First-principles data

Ga16Al16As31P (Fmm2) by r²SCANh => theoretical energy gap 1.98 eV
Ag16 Cd7 O32 Si8 Ti1 (P1) by r2SCAN => crystallographic density D_x 6.25 g/cc, energy above the convex hull of competing phases 94 meV per atom, E_coh per atom 4.46 eV per atom
Ag2 Cd1 Ge1 S2 Te2 (C2) by HSE06 with spin-orbit coupling where it matters, at 300 K => valence-band DOS effective mass m_d* from HSE06 0.60 m0
Ge3 Ni1 Sr2 (Fmmm), (010) surface plane, ISPIN = 1 by PBEsol => surface energy 1.06 J m⁻²
Ca2 Gd1 O6 Ru1 (C2/m) by r²SCAN+rVV10 => m*_DOS,e 1.90 m0, hole density-of-states effective mass 4.76 m0, closest approach in energy of the next band to the lowest conduction band in the vicinity of the CBM 0.31 eV, effective electron mass m_n* in the direction of lowest mass 0.64 m0, heaviest principal electron mass 1.05 m0, energy separation between the CBM and the opposite-spin conduction band edge 0.00 eV
As4 Cd1 Sn2 Zn1 (I-4) by r²SCAN+rVV10 => A({001})/A_total from the Wulff construction 1.9 %
L12 LaPb3 by r2SCAN => modulus of elasticity in shear 19 GPa, tensile modulus 52 GPa
Ru2 Si1 (Pnma) by r2SCAN => net magnetic moment μ 0.00 Bohr magnetons per atom
Ag7 Al8 Na1 O16 (P-6m2) by HSE06 => net magnetic moment μ 0.00 Bohr magnetons per atom
C1 Ge3 Nd5 (P63/mcm), (11-21) surface plane by r2SCAN => work function Φ 2.50 eV
As4 Se8 Si1 (F-43m) by evGW0 => theoretical energy gap 1.14 eV
P64 Ru1 V15 (C2) by r2SCAN => modulus of elasticity in shear 64 GPa, tensile modulus 153 GPa
O8 Sn1 Zr3 (P-43m), V_O^{0}, at the O-rich extreme by r2SCAN => E_f 3.84 eV
Al3 Pt5 (Pbam) by r2SCAN => crystallographic density D_x 15.09 g/cc, energy above the convex hull of competing phases -3 meV per atom, E_coh per atom 5.86 eV per atom, DOS at E_F 0.29 per eV per atom; vs expt.: density 15.342 g/cm³ (X-ray)
In1 Mg3 (R-3m), (0001) surface plane by r2SCAN => r2SCAN molecular adsorption energy of H2O -0.49 eV
CsNaTe (P4/nmm) by HSEsol => volume per atom 39.1 Å³/atom
BaNi2Al9 (P6/mmm) by r2SCAN => volume per atom 17.8 Å³/atom
Ta4Ru (I4/m), (231) surface by r²SCAN+rVV10 => work function Φ 4.29 eV
YBiOSe2 (P4/nmm) by r²SCAN+D4 => modulus of elasticity in shear 25 GPa, tensile modulus 67 GPa
VCr2C (Cmcm), (010) surface, no spin by r2SCAN => work function Φ 4.54 eV
Al1 Li4 O6 Sb1 (C2) by r²SCAN, for its lowest face => surface energy 1.00 J m⁻², surface ionization energy 4.65 eV
La2SeF4 (R-3m) by HSE06 => theoretical E_g (direct) 4.26 eV
Ca1 O11 Ti5 (Pnma) by HSE06 => net magnetic moment μ 0.00 Bohr magnetons per atom
chalcopyrite AgInSe2 (I-42d) by the study of doping limits (r²SCAN, against HSE06's band edges) => p-type Fermi-level pinning energy above the valence-band maximum -0.06 eV, E_CBM − E_pin for n-type doping -0.29 eV, larger of the n-type and p-type doping limits -0.06 eV